Calculated properties

| Compound | Functional | Result |
|---|---|---|
| Pnma SrCO<sub>3</sub>(001)/Fdd2 Ba<sub>3</sub>P<sub>4</sub>(010) stack | r2SCAN+rVV10 | work of separation per unit area 0.53 J/m^2; shortest nearest-neighbor distance across the interface 2.63 angstrom; interface dipole barrier -1.61 eV |
| Pnma NiSi(111)/I-4 Ni<sub>3</sub>P(100) stack | r2SCAN+rVV10 | work of separation per unit area 3.33 J/m^2; shortest nearest-neighbor distance across the interface 2.08 angstrom; interfacial contact potential -0.31 eV |